DFT results

Crystal & Space group & System & Functional & Remark & Result \\
\hline
tetragonal intermetallic VGaFe$_2$ & P4/mmm, no. 123 & - & PBEsol & without LO-TO splitting & highest-frequency Γ mode without LO–TO splitting 332 1/cm \\
cubic spinel Ge$_2$SiN$_4$ & - & - & DD-RSH-CAM & - & theoretical min. direct gap 3.668 eV \\
orthorhombic Ag$_2$HgSnS$_2$Se$_2$ & Fmm2, no. 42 & -2.4% biaxial strain in the (001) plane & r2SCAN & - & lowest optical phonon frequency at Γ (imaginary shown as negative) 14.30 1/cm \\
monoclinic ordered Ba$_{0.5}$Ca$_{0.5}$AuZn & C2/m, no. 12 & - & PET-MAD-S 1.6 (machine-learned potential) & - & atomic volume 25 Å3/atom \\